HgTa2O6 [P42/mnm], -3% biaxial strain in the (001) plane; SevenNet-l3i5 (machine-learned potential); strain-induced change in total energy 16.83 meV per atom; avg. in-plane stress (+ = tension) -6.833 GPa
BaGa2In2O7 [R32]; GGA-PBEsol; electron effective mass 0.44 mₑ